Q: What does DFT-PBEsol give for the band of the scissor of CH2 bonded to C and N (mixed with the antisymmetric deformation of CH3 bonded to C; 5 modes per cell) at the reacting site after the step O-H* + Hf(NEt2)4 → O-Hf(NEt2)3* + HNEt2 on α-cristobalite SiO2(101) with 4.9 single silanols per nm² (1.6 nm² cell) (remark: not checked against measurements; the product may have lower forms; rough, from few k-points)?
A: The absolute IR intensity A per cell (E ∥ surface, both directions summed) is 37 km/mol.